Computed values

With rSCAN, we obtain for Ca2MgAl2Se6 (P1, No. 1) (remark: doubtful: it includes the strain energy of another functional's geometry) an E_mix (ref. Mg3Al2Se6 and Ca3Al2Se6, both R3) of 25.83 meV/atom.